## Ta grain-boundary diffusion in bcc Mo, Σ9 (114)/[11̄0] symmetric tilt boundary
PBEsol results
remark: the same calculation in r2SCAN missed its lab check; may depend on the cell's width
barrier to tantalum migration by an interstitial or interstitialcy mechanism along [11̄0]: 1.90 eV